Relaxed structures from a DFT study of these cases:
- (cyclopentadienyl)tris(dimethylamido)zirconium adsorbed on a full inhibitor layer of (dimethylamino)trimethylsilane (bound by SiMe3(NMe2) + H* → SiC3H9* + C2H7N; 2.8 per nm²) on amorphous SiO2 with 4.1 OH per nm²
- the reaction O-H* + ZrCp(NMe2)3 → O-Zr(C5H5)(NMe2)2* + HNMe2 (ZrCp(NMe2)3 = (cyclopentadienyl)tris(dimethylamido)zirconium) at a full inhibitor layer of (dimethylamino)trimethylsilane (bound by SiMe3(NMe2) + H* → SiC3H9* + C2H7N; 2.8 per nm²) on amorphous SiO2 with 4.1 OH per nm²
- the reaction O-[C3H9Si]* + ZrCp(NMe2)3 → O-Zr(C5H5)(NMe2)2* + [C3H9Si]NMe2 (ZrCp(NMe2)3 = (cyclopentadienyl)tris(dimethylamido)zirconium) at a full inhibitor layer of (dimethylamino)trimethylsilane (bound by SiMe3(NMe2) + H* → SiC3H9* + C2H7N; 2.8 per nm²) on amorphous SiO2 with 4.1 OH per nm²
- (cyclopentadienyl)tris(dimethylamido)zirconium adsorbed on a full inhibitor layer of (dimethylamino)trimethylsilane (bound by SiMe3(NMe2) + H* → SiC3H9* + C2H7N; 2.8 per nm²), less one molecule per cell, on amorphous SiO2 with 4.1 OH per nm²
- the reaction O-H* + ZrCp(NMe2)3 → O-Zr(C5H5)(NMe2)2* + HNMe2 (ZrCp(NMe2)3 = (cyclopentadienyl)tris(dimethylamido)zirconium) at a full inhibitor layer of (dimethylamino)trimethylsilane (bound by SiMe3(NMe2) + H* → SiC3H9* + C2H7N; 2.8 per nm²), less one molecule per cell, on amorphous SiO2 with 4.1 OH per nm²
- the reaction O-[C3H9Si]* + ZrCp(NMe2)3 → O-Zr(C5H5)(NMe2)2* + [C3H9Si]NMe2 (ZrCp(NMe2)3 = (cyclopentadienyl)tris(dimethylamido)zirconium) at a full inhibitor layer of (dimethylamino)trimethylsilane (bound by SiMe3(NMe2) + H* → SiC3H9* + C2H7N; 2.8 per nm²), less one molecule per cell, on amorphous SiO2 with 4.1 OH per nm²

They can include metastable forms and reference structures, such as a clean host or a free molecule. Learned potentials proposed many of the starting structures, and made any amorphous part.

A slab (C20H59N3O60Si32Zr), relaxed in r2SCAN+rVV10 with the first 34 atoms held:
175
Lattice="12.0481 0 0 -0.1842 12.0409 0 0 0 30" pbc="T T F"
H 6.495 8.504 6
H 1.397 2.37 6.221
H 5.891 4.253 6.189
H 11.44 11.547 6.236
O 0.269 11.591 6.618
O 0.771 2.226 6.933
O 8.161 3.645 7.092
H 10.633 4.226 7.212
Si 6.606 3.958 7.436
Si 6.571 8.685 7.449
Si 0.771 0.764 7.654
O 7.192 10.182 7.744
H 2.94 4.14 7.884
Si 9.444 3.98 8.027
O 5.941 2.668 8.148
O 7.549 7.546 8.092
O 5.076 8.57 8.086
O 2.237 0.405 8.21
O 6.488 5.182 8.481
O 9.145 0.083 8.704
O 11.695 0.874 8.784
O 9.067 5.368 8.81
O 3.884 10.753 8.875
O 9.703 2.679 8.951
Si 7.654 6.183 8.968
Si 7.948 10.878 9.001
Si 3.326 0.06 9.346
Si 10.2 1.178 9.301
Si 4.285 9.267 9.312
O 8.806 9.659 9.647
O 2.968 8.441 9.835
O 6.863 11.426 10.101
O 5.329 9.28 10.562
O 2.308 11.819 10.685
Si 3.014 4.303 9.329
O 3.034 5.899 9.462
O 4.471 1.161 9.661
Si 5.358 2.515 9.658
O 4.376 3.741 9.99
O 1.797 3.616 10.15
O 7.29 6.452 10.516
Si 2.858 7.023 10.577
O 6.541 2.633 10.768
O 10.342 1.098 10.906
Si 9.217 9.474 11.207
O 1.414 6.785 11.278
O 10.702 10.009 11.473
O 11.741 3.277 11.562
O 4.138 7.042 11.59
O 9.046 3.183 11.739
Si 1.309 3.33 11.671
O 9.012 7.957 11.701
Si 7.12 11.47 11.72
Si 10.455 2.371 11.915
Si 7.672 7.078 11.943
Si 4.973 8.41 11.922
Si 7.608 2.457 11.968
Si 2 0.301 12.129
O 7.907 0.874 12.073
O 8.209 10.362 12.088
O 1.977 1.935 12.203
O 0.314 11.84 12.366
O 6.413 7.966 12.529
O 1.72 4.586 12.645
Si 1.188 6.132 12.753
Si 11.389 10.635 12.797
O 5.928 11.207 12.789
O 3.994 9.263 12.88
O 7.981 5.951 13.049
O 2.753 11.638 13.253
O 10.691 1.868 13.42
O 11.733 6.128 13.359
O 0.208 9.394 13.368
O 7.1 2.866 13.452
O 1.948 7.223 13.706
O 10.289 11.293 13.808
Si 3.36 10.301 13.954
Si 1.139 8.502 14.35
Si 5.943 11.317 14.435
Si 10.23 0.731 14.477
H 4.359 3.477 14.571
Si 8.346 6.172 14.623
H 5.277 4.983 14.687
O 9.703 7.058 14.706
O 6.115 0.844 14.81
Si 7.291 1.942 14.789
H 6.639 7.578 14.821
O 8.698 1.139 14.854
Si 11.234 6.575 14.868
O 2.267 9.528 14.876
H 0.689 3.223 15.004
O 4.526 10.745 14.96
H 1.93 1.959 15.078
O 7.127 10.517 15.16
C 4.675 4.27 15.255
O 8.73 4.812 15.401
O 7.109 6.926 15.352
O 0.11 7.816 15.4
H 3.774 4.791 15.588
C 1.266 2.587 15.678
H 8.059 4.171 15.719
O 11.111 0.769 15.804
O 11.393 5.38 15.941
H 10.586 4.847 16.016
O 7.056 2.91 16.067
H 1.89 3.251 16.282
H 9.313 8.641 16.35
H 9.984 10.273 16.418
H 2.047 6.488 16.64
Si 5.619 3.571 16.698
Si 0.148 1.572 16.763
Si 7.54 10.312 16.783
H 4.394 1.414 16.862
C 9.245 9.6 16.861
H 1.489 11.678 16.992
H 3.728 6.872 17.062
H 6.163 8.253 17.106
H 8.512 0.572 17.374
H 10.37 3.112 17.411
H 6.755 5.644 17.447
H 1.359 8.878 17.399
C 4.631 2.237 17.539
C 2.767 6.521 17.471
H 6.759 0.435 17.562
C 6.255 9.228 17.583
H 5.279 9.719 17.56
C 1.099 0.263 17.681
H 3.08 9.156 17.728
C 7.521 11.947 17.682
H 2.903 5.497 17.829
H 3.685 2.665 17.885
C 11.219 2.651 17.926
C 6.188 4.842 17.922
H 9.517 9.444 17.909
H 11.244 7.476 18.106
C 2.151 8.747 18.15
H 0.235 11.651 18.235
H 11.845 3.453 18.323
H 1.803 0.7 18.395
H 5.145 1.834 18.415
H 5.333 5.299 18.424
N 2.316 7.364 18.551
H 6.516 9.059 18.632
H 6.816 4.38 18.688
H 10.817 2.08 18.767
H 7.644 11.745 18.751
H 1.895 9.375 19.012
C 11.21 7.342 19.177
H 10.89 5.156 19.384
C 11.039 6.116 19.854
H 3.684 3.989 20.011
H 11.559 9.401 19.959
H 1.5 2.863 20.179
C 11.388 8.351 20.152
Zr 1.409 6.894 20.33
H 3.898 8.831 20.38
H 3.829 5.676 20.523
N 1.865 4.897 20.61
C 3.306 4.735 20.727
H 0.114 3.763 20.811
C 1.195 3.652 20.886
C 11.094 6.368 21.249
C 11.307 7.749 21.434
C 3.674 8.804 21.448
H 3.604 4.407 21.735
N 2.563 7.919 21.717
H 3.474 9.835 21.783
H 1.431 3.277 21.894
H 10.999 5.63 22.033
H 4.586 8.473 21.97
H 11.407 8.261 22.379
C 2.293 7.833 23.135
H 1.487 7.122 23.338
H 1.997 8.804 23.565
H 3.178 7.49 23.693

A slab (C20H59N3O60Si32Zr), relaxed in r2SCAN+rVV10 with the first 34 atoms held:
175
Lattice="12.0481 0 0 -0.1842 12.0409 0 0 0 30" pbc="T T F"
H 6.495 8.504 6
H 1.397 2.37 6.221
H 5.891 4.253 6.189
H 11.44 11.547 6.236
O 0.269 11.591 6.618
O 0.771 2.226 6.933
O 8.161 3.645 7.092
H 10.633 4.226 7.212
Si 6.606 3.958 7.436
Si 6.571 8.685 7.449
Si 0.771 0.764 7.654
O 7.192 10.182 7.744
H 2.94 4.14 7.884
Si 9.444 3.98 8.027
O 5.941 2.668 8.148
O 7.549 7.546 8.092
O 5.076 8.57 8.086
O 2.237 0.405 8.21
O 6.488 5.182 8.481
O 9.145 0.083 8.704
O 11.695 0.874 8.784
O 9.067 5.368 8.81
O 3.884 10.753 8.875
O 9.703 2.679 8.951
Si 7.654 6.183 8.968
Si 7.948 10.878 9.001
Si 3.326 0.06 9.346
Si 10.2 1.178 9.301
Si 4.285 9.267 9.312
O 8.806 9.659 9.647
O 2.968 8.441 9.835
O 6.863 11.426 10.101
O 5.329 9.28 10.562
O 2.308 11.819 10.685
Si 3.018 4.3 9.326
O 3.062 5.897 9.438
O 4.473 1.158 9.661
Si 5.358 2.512 9.657
O 4.374 3.735 9.993
O 1.798 3.623 10.151
O 7.288 6.453 10.515
Si 2.872 7.014 10.557
O 6.543 2.634 10.761
O 10.333 1.098 10.907
O 1.421 6.764 11.231
Si 9.21 9.475 11.211
O 11.733 3.271 11.548
O 10.691 10.009 11.496
O 4.144 7.034 11.579
Si 1.301 3.323 11.668
O 9.006 7.958 11.705
Si 7.112 11.473 11.721
O 9.037 3.183 11.755
Si 10.447 2.371 11.917
Si 7.667 7.077 11.944
Si 4.971 8.404 11.919
Si 7.596 2.459 11.973
Si 1.992 0.292 12.13
O 7.899 0.876 12.073
O 8.2 10.363 12.091
O 1.966 1.928 12.203
O 0.307 11.83 12.368
O 6.409 7.963 12.532
O 1.7 4.582 12.643
Si 1.179 6.132 12.708
Si 11.375 10.639 12.82
O 5.917 11.214 12.788
O 3.985 9.252 12.874
O 7.975 5.947 13.046
O 11.706 6.174 13.264
O 2.735 11.616 13.257
O 10.693 1.876 13.425
O 7.057 2.866 13.447
O 0.177 9.395 13.416
O 1.94 7.218 13.664
O 10.291 11.313 13.836
Si 3.348 10.279 13.956
Si 1.129 8.473 14.348
Si 5.927 11.317 14.435
Si 10.206 0.757 14.488
Si 8.344 6.145 14.621
O 9.706 7.024 14.714
O 6.084 0.841 14.824
O 8.661 1.144 14.822
Si 7.254 1.946 14.787
Si 11.236 6.526 14.802
H 6.625 7.533 14.849
H 4.192 3.597 14.872
O 2.264 9.492 14.881
H 5.16 5.076 14.966
O 4.516 10.728 14.957
H 1.907 1.751 15.071
O 7.118 10.519 15.153
H 0.889 3.184 15.309
O 8.732 4.771 15.372
O 7.117 6.891 15.372
O 0.127 7.734 15.393
C 4.607 4.342 15.556
H 8.06 4.139 15.709
O 11.407 5.227 15.749
O 11.026 0.841 15.848
C 1.396 2.363 15.821
H 10.577 4.724 15.806
H 3.768 4.86 16.032
O 7.048 2.912 16.069
H 9.966 10.206 16.283
H 9.293 8.58 16.387
H 2.165 2.805 16.46
H 1.306 11.273 16.688
Si 0.211 1.346 16.828
C 9.251 9.578 16.819
Si 7.549 10.305 16.767
Si 5.686 3.564 16.853
H 4.49 1.395 17.068
H 6.202 8.233 17.146
H 8.57 0.547 17.341
H 1.645 7.409 17.343
H 6.924 5.596 17.544
H 5.275 9.696 17.512
C 0.859 11.864 17.494
H 6.818 0.443 17.557
H 0.877 4.864 17.586
C 6.262 9.231 17.582
C 4.777 2.206 17.741
C 7.572 11.938 17.666
H 10.967 3.222 17.811
H 9.925 5.704 17.942
H 9.583 9.514 17.86
H 0.152 11.221 18.024
C 6.379 4.798 18.051
C 2.018 6.706 18.073
H 10.894 7.181 18.086
H 1.845 0.086 18.19
C 11.469 2.331 18.197
H 3.864 2.63 18.169
C 1.613 5.356 18.203
H 5.362 1.789 18.564
H 5.562 5.262 18.611
C 10.216 6.512 18.63
H 6.5 9.114 18.643
H 10.721 1.726 18.717
H 7.709 11.738 18.733
H 7.052 4.318 18.766
H 0.149 2.666 18.939
H 9.303 7.088 18.856
C 2.987 6.975 19.07
H 3.492 7.918 19.219
C 2.315 4.801 19.299
H 2.206 3.795 19.679
C 3.166 5.802 19.832
N 10.835 6.003 19.834
H 9.713 4.211 19.87
H 11.25 10.148 19.873
H 1.686 10.311 20.179
Zr 0.716 6.575 20.262
H 10.439 8.642 20.351
C 9.971 5.066 20.514
N 0.477 8.616 20.6
C 11.26 9.317 20.599
H 3.822 5.692 20.683
H 9.023 5.542 20.812
C 1.554 9.522 20.937
H 2.503 8.99 21.036
H 10.458 4.679 21.41
H 11.044 9.761 21.585
H 1.364 10.026 21.898
H 2.447 4.247 22
N 0.962 5.725 22.127
C 1.806 4.728 22.738
H 11.481 7.077 22.672
C 0.094 6.332 23.125
H 1.208 3.943 23.224
H 2.451 5.163 23.518
H 11.506 5.577 23.612
H 0.672 6.836 23.914

A slab (C9H36O60Si32), relaxed in r2SCAN+rVV10 with the first 34 atoms held:
137
Lattice="12.0481 0 0 -0.1842 12.0409 0 0 0 27.5" pbc="T T F"
H 6.495 8.504 6
H 1.397 2.37 6.221
H 5.891 4.253 6.189
H 11.44 11.547 6.235
O 0.269 11.591 6.618
O 0.771 2.226 6.933
O 8.161 3.645 7.092
H 10.633 4.226 7.212
Si 6.606 3.958 7.436
Si 6.571 8.685 7.449
Si 0.771 0.764 7.654
O 7.192 10.182 7.743
H 2.94 4.14 7.884
Si 9.444 3.98 8.027
O 5.941 2.668 8.148
O 7.549 7.546 8.092
O 5.076 8.57 8.086
O 2.237 0.405 8.21
O 6.488 5.182 8.481
O 9.145 0.083 8.704
O 11.695 0.874 8.784
O 9.067 5.368 8.81
O 3.884 10.753 8.875
O 9.703 2.679 8.951
Si 7.654 6.183 8.968
Si 7.948 10.878 9
Si 3.326 0.06 9.347
Si 10.2 1.178 9.301
Si 4.285 9.267 9.312
O 8.806 9.659 9.647
O 2.968 8.441 9.835
O 6.863 11.426 10.101
O 5.329 9.28 10.562
O 2.308 11.819 10.685
Si 3.013 4.302 9.327
O 3.041 5.898 9.452
O 4.471 1.16 9.661
Si 5.356 2.515 9.656
O 4.373 3.74 9.991
O 1.796 3.616 10.149
O 7.289 6.453 10.515
Si 2.86 7.019 10.569
O 6.542 2.638 10.759
O 10.337 1.099 10.907
Si 9.212 9.479 11.212
O 1.414 6.774 11.259
O 10.692 10.014 11.502
O 11.738 3.275 11.556
O 4.138 7.038 11.584
O 9.042 3.187 11.745
Si 1.306 3.325 11.669
O 9.007 7.962 11.704
Si 7.114 11.476 11.719
Si 10.451 2.374 11.916
Si 7.671 7.078 11.943
Si 4.971 8.406 11.919
Si 7.601 2.463 11.965
Si 1.994 0.294 12.13
O 7.899 0.88 12.072
O 8.203 10.368 12.091
O 1.97 1.929 12.201
O 0.309 11.832 12.373
O 6.41 7.962 12.531
O 1.718 4.582 12.642
Si 1.185 6.129 12.736
Si 11.379 10.64 12.827
O 5.915 11.216 12.781
O 3.991 9.257 12.878
O 7.986 5.95 13.045
O 11.727 6.134 13.333
O 2.741 11.623 13.256
O 10.689 1.878 13.424
O 7.07 2.877 13.44
O 0.182 9.395 13.418
O 1.946 7.223 13.685
O 10.298 11.316 13.847
Si 3.352 10.287 13.955
Si 1.133 8.482 14.363
Si 5.928 11.325 14.427
Si 10.209 0.762 14.493
Si 8.352 6.157 14.62
H 4.241 3.522 14.673
O 9.714 7.034 14.718
O 6.084 0.853 14.804
O 8.664 1.151 14.829
Si 7.259 1.952 14.776
H 5.201 5.004 14.782
H 6.628 7.541 14.817
H 1.894 1.801 14.94
Si 11.244 6.539 14.86
O 2.27 9.505 14.882
O 4.519 10.741 14.956
O 7.122 10.536 15.146
H 0.809 3.186 15.17
C 4.609 4.289 15.36
O 8.726 4.787 15.385
O 7.116 6.908 15.354
O 0.134 7.759 15.415
C 1.373 2.406 15.687
H 8.047 4.16 15.713
H 3.738 4.822 15.751
O 11.024 0.861 15.856
H 10.571 4.776 15.925
O 11.391 5.292 15.875
O 7.027 2.917 16.059
H 2.135 2.905 16.29
H 9.292 8.634 16.309
H 9.974 10.257 16.394
H 1.336 11.289 16.559
Si 5.612 3.555 16.743
Si 0.264 1.374 16.762
C 9.233 9.586 16.833
Si 7.535 10.319 16.765
H 4.403 1.39 16.935
H 6.194 8.248 17.113
H 8.547 0.561 17.351
C 0.959 11.899 17.383
H 6.791 0.458 17.535
H 6.735 5.639 17.472
H 5.252 9.701 17.481
C 4.676 2.202 17.613
C 6.24 9.242 17.559
C 7.543 11.954 17.663
H 11.132 3.276 17.827
H 9.515 9.419 17.877
H 1.999 0.13 18.007
H 3.753 2.616 18.029
C 6.199 4.824 17.961
H 0.294 11.272 17.982
C 11.62 2.364 18.177
H 5.247 1.785 18.445
H 5.348 5.262 18.489
H 6.467 9.118 18.622
H 10.888 1.78 18.74
H 6.857 4.372 18.706
H 7.66 11.758 18.733
H 0.362 2.664 18.87

A slab (C9H36O60Si32), relaxed in r2SCAN+rVV10 with the first 34 atoms held:
137
Lattice="12.0481 0 0 -0.1842 12.0409 0 0 0 27.5" pbc="T T F"
H 6.495 8.504 6
H 1.397 2.37 6.221
H 5.891 4.253 6.189
H 11.44 11.547 6.235
O 0.269 11.591 6.618
O 0.771 2.226 6.933
O 8.161 3.645 7.092
H 10.633 4.226 7.212
Si 6.606 3.958 7.436
Si 6.571 8.685 7.449
Si 0.771 0.764 7.654
O 7.192 10.182 7.743
H 2.94 4.14 7.884
Si 9.444 3.98 8.027
O 5.941 2.668 8.148
O 7.549 7.546 8.092
O 5.076 8.57 8.086
O 2.237 0.405 8.21
O 6.488 5.182 8.481
O 9.145 0.083 8.704
O 11.695 0.874 8.784
O 9.067 5.368 8.81
O 3.884 10.753 8.875
O 9.703 2.679 8.951
Si 7.654 6.183 8.968
Si 7.948 10.878 9
Si 3.326 0.06 9.347
Si 10.2 1.178 9.301
Si 4.285 9.267 9.312
O 8.806 9.659 9.647
O 2.968 8.441 9.835
O 6.863 11.426 10.101
O 5.329 9.28 10.562
O 2.308 11.819 10.685
Si 3.013 4.302 9.327
O 3.043 5.899 9.45
O 4.472 1.16 9.661
Si 5.356 2.515 9.656
O 4.373 3.74 9.99
O 1.795 3.617 10.149
O 7.289 6.452 10.515
Si 2.862 7.019 10.568
O 6.542 2.639 10.759
O 10.337 1.1 10.907
Si 9.211 9.479 11.212
O 1.415 6.773 11.258
O 10.691 10.013 11.504
O 11.738 3.275 11.555
O 4.139 7.037 11.584
O 9.041 3.187 11.745
Si 1.306 3.325 11.669
O 9.007 7.961 11.703
Si 7.114 11.476 11.72
Si 10.451 2.374 11.916
Si 7.671 7.078 11.942
Si 4.972 8.405 11.919
Si 7.601 2.463 11.965
Si 1.994 0.293 12.13
O 7.9 0.881 12.07
O 8.201 10.367 12.092
O 1.97 1.928 12.199
O 0.309 11.832 12.372
O 6.411 7.963 12.53
O 1.717 4.581 12.643
Si 1.185 6.128 12.735
Si 11.379 10.64 12.83
O 5.915 11.219 12.783
O 3.993 9.256 12.878
O 7.985 5.95 13.045
O 11.727 6.135 13.329
O 2.739 11.62 13.255
O 10.689 1.879 13.424
O 7.071 2.877 13.441
O 0.182 9.395 13.42
O 1.946 7.221 13.684
O 10.301 11.318 13.851
Si 3.353 10.285 13.956
Si 1.134 8.48 14.363
Si 5.926 11.328 14.428
Si 10.209 0.764 14.495
Si 8.35 6.163 14.619
H 4.266 3.509 14.667
O 9.714 7.038 14.712
O 6.083 0.855 14.808
O 8.662 1.149 14.826
Si 7.258 1.953 14.778
H 5.181 5.017 14.798
H 6.645 7.571 14.812
H 1.867 1.804 14.903
Si 11.243 6.538 14.855
O 2.272 9.5 14.881
O 4.518 10.742 14.957
O 7.12 10.536 15.146
H 0.827 3.203 15.233
O 7.115 6.922 15.347
C 4.607 4.28 15.363
O 8.72 4.797 15.392
O 0.134 7.756 15.414
C 1.387 2.386 15.694
H 8.044 4.163 15.712
H 3.718 4.782 15.754
O 11.019 0.873 15.86
H 10.56 4.779 15.922
O 11.385 5.288 15.868
O 7.031 2.92 16.059
H 9.336 8.694 16.234
H 2.183 2.834 16.293
H 9.985 10.322 16.424
H 1.379 11.275 16.467
Si 5.618 3.559 16.748
Si 0.284 1.336 16.758
C 9.252 9.611 16.813
Si 7.543 10.32 16.762
H 4.424 1.389 16.964
H 6.216 8.238 17.109
C 0.974 11.833 17.314
H 8.525 0.574 17.357
H 6.701 5.675 17.451
H 5.274 9.685 17.498
H 6.772 0.439 17.554
C 4.694 2.209 17.633
C 6.265 9.228 17.561
C 7.534 11.95 17.669
H 9.527 9.386 17.848
H 11.195 3.218 17.898
H 0.298 11.168 17.859
H 1.995 0.034 17.976
C 6.206 4.841 17.951
H 3.77 2.62 18.05
C 11.68 2.291 18.214
H 5.271 1.803 18.466
H 5.359 5.249 18.508
H 6.503 9.098 18.62
H 6.902 4.407 18.673
H 7.662 11.747 18.737
H 10.952 1.7 18.774
H 0.439 2.562 18.899

A slab (C20H59N3O60Si32Zr), relaxed in r2SCAN+rVV10 with the first 34 atoms held:
175
Lattice="12.0481 0 0 -0.1842 12.0409 0 0 0 30" pbc="T T F"
H 6.495 8.504 6
H 1.397 2.37 6.221
H 5.891 4.253 6.189
H 11.44 11.547 6.236
O 0.269 11.591 6.618
O 0.771 2.226 6.933
O 8.161 3.645 7.092
H 10.633 4.226 7.212
Si 6.606 3.958 7.436
Si 6.571 8.685 7.449
Si 0.771 0.764 7.654
O 7.192 10.182 7.744
H 2.94 4.14 7.884
Si 9.444 3.98 8.027
O 5.941 2.668 8.148
O 7.549 7.546 8.092
O 5.076 8.57 8.086
O 2.237 0.405 8.21
O 6.488 5.182 8.481
O 9.145 0.083 8.704
O 11.695 0.874 8.784
O 9.067 5.368 8.81
O 3.884 10.753 8.875
O 9.703 2.679 8.951
Si 7.654 6.183 8.968
Si 7.948 10.878 9.001
Si 3.326 0.06 9.346
Si 10.2 1.178 9.301
Si 4.285 9.267 9.312
O 8.806 9.659 9.647
O 2.968 8.441 9.835
O 6.863 11.426 10.101
O 5.329 9.28 10.562
O 2.308 11.819 10.685
Si 2.997 4.317 9.328
O 2.973 5.907 9.499
O 4.465 1.169 9.663
Si 5.346 2.527 9.654
O 4.365 3.756 9.982
O 1.78 3.609 10.13
O 7.322 6.454 10.524
Si 2.816 7.038 10.615
O 6.535 2.654 10.755
O 10.35 1.112 10.907
Si 9.226 9.506 11.21
O 1.385 6.796 11.361
O 10.7 10.073 11.479
O 11.762 3.285 11.588
O 4.12 7.051 11.603
O 9.054 3.208 11.7
Si 1.332 3.342 11.665
O 9.037 7.99 11.707
Si 7.123 11.494 11.713
Si 10.458 2.394 11.908
Si 7.616 2.486 11.942
Si 7.712 7.087 11.949
Si 4.984 8.404 11.92
Si 2.018 0.321 12.124
O 7.907 0.9 12.06
O 8.214 10.39 12.092
O 2.028 1.953 12.174
O 0.318 11.911 12.383
O 6.427 7.952 12.522
O 1.777 4.587 12.635
Si 11.402 10.69 12.801
O 5.917 11.232 12.761
Si 1.208 6.111 12.85
O 4.025 9.276 12.882
O 8.074 5.985 13.06
O 2.77 11.652 13.243
O 0.261 9.454 13.322
O 10.65 1.897 13.42
O 7.116 2.916 13.42
O 11.857 5.976 13.663
O 1.972 7.258 13.739
O 10.317 11.337 13.842
Si 3.385 10.318 13.943
H 4.321 3.164 14.235
H 1.118 2.161 14.326
Si 1.156 8.556 14.335
H 5.154 4.715 14.359
Si 5.938 11.365 14.402
Si 10.189 0.779 14.488
Si 8.422 6.182 14.647
O 6.08 0.896 14.743
H 6.694 7.584 14.717
Si 7.259 1.992 14.76
O 9.803 7.003 14.819
O 8.651 1.169 14.851
C 4.53 4.001 14.905
O 2.306 9.548 14.871
O 4.541 10.778 14.954
H 3.585 4.498 15.128
Si 11.339 6.576 15.139
O 7.14 10.595 15.122
C 1.166 2.572 15.334
H 0.63 3.524 15.334
O 7.182 7.003 15.311
O 8.681 4.803 15.43
O 0.128 7.973 15.419
H 2.22 2.756 15.544
H 7.95 4.216 15.706
O 11.005 0.891 15.86
O 6.939 2.949 16.033
H 2.12 6.103 15.978
H 9.429 8.914 15.987
H 2.269 12.011 16.204
H 0.83 11.004 16.299
O 11.537 5.671 16.422
H 10.018 10.517 16.427
Si 0.412 1.348 16.501
Si 5.384 3.492 16.479
C 9.313 9.729 16.7
Si 7.583 10.376 16.727
C 1.311 11.891 16.711
H 4.44 1.208 16.763
C 2.236 6.001 17.044
H 6.143 5.755 17.063
H 6.303 8.26 17.071
H 9.837 4.949 17.286
H 8.519 0.634 17.364
C 4.548 2.097 17.386
H 1.903 3.831 17.368
H 0.697 9.064 17.493
C 6.348 9.243 17.54
H 5.349 9.686 17.506
H 6.77 0.464 17.572
C 5.599 4.963 17.578
H 3.558 2.404 17.727
H 9.406 7.228 17.713
H 2.646 8.078 17.686
H 9.604 9.361 17.685
C 7.543 11.989 17.668
C 2.115 4.8 17.783
H 4.611 5.359 17.821
H 7.941 6.234 17.811
H 1.521 11.686 17.763
C 2.499 7.041 17.943
H 11.551 3.043 18.027
C 0.009 2.083 18.158
H 5.123 1.826 18.276
N 9.756 5.223 18.266
C 8.912 6.433 18.266
H 11.61 10.03 18.423
H 6.096 4.734 18.521
Zr 0.052 6.015 18.5
C 0.275 9.197 18.483
H 8.038 4.031 18.573
H 6.611 9.102 18.593
H 11.387 1.418 18.709
H 7.682 11.765 18.731
H 0.894 2.246 18.776
H 9.568 3.204 18.853
N 11.666 7.991 18.941
C 9.048 4.151 18.975
C 2.347 5.103 19.147
C 2.566 6.491 19.246
H 1.078 9.509 19.173
H 8.752 6.762 19.292
H 9.993 8.962 19.8
H 2.34 4.397 19.965
H 8.985 4.391 20.036
C 10.833 8.313 20.09
H 11.053 3.264 20.231
H 2.761 7.041 20.153
N 11.789 5.228 20.444
H 10.426 7.415 20.553
H 11.406 8.858 20.856
C 11.534 3.905 20.96
H 0.679 6.984 21.17
H 0.424 3.405 21.264
C 0.421 5.975 21.489
H 1.35 5.479 21.817
H 10.897 3.937 21.858
H 11.824 6.067 22.376
